Crystal & Symmetry & Case & measured & Method & Remark & Result \\
\hline
GeSi$_2$N$_4$ & Pm & neutral point defect Vac$_{\mathrm{Ge}}$ (site 2 of 2), 28 atoms per supercell & - & DFT-PBEsol & - & total magnetization of the cell 3.995 μ_B; highest spin moment of any atom 0.636 μ_B \\
BaCdSbF & P4/nmm & (100) surface, 4.6 Å film & - & HSE06@PBE & - & EA 2.8 eV \\
Au$_2$Ag & P-3m1 & (0001) slab, thickness t = 21.1 Å & - & EAM (force field) & - & surface energy 1.1 J m⁻² \\
HfMoN2 & P-6m2 & (11-20) surface, 7.5 Å film & - & DFT-PBE & - & work function φ 3.9 eV \\
ordered PtS$_{0.5}$Se$_{1.5}$ & Pm & two-dimensional structure, thickness of 2 layers & - & DFT-r2SCAN & doubtful & EA 4.6 eV \\
YScAlN3 & P3m1 & C substituting for N (next to 3 Al and 3 Sc), 1 in 12 & - & DFT-PBEsol & - & total magnetization of the cell 0.958 μ_B; highest spin moment of any atom 0.255 μ_B \\
zinc-blende GaN & F-43m & (110) surface, 6.4 Å film & GaN (P63mc): ionisation energy 7.5 eV (p-type; sum of electron affinity and band gap) & PBEsol+D3 & - & ionization energy 5.9 eV \\
AgAsO$_2$ & C2 & - & - & DFT-PBEsol & - & computed smallest direct gap 2.506 eV \\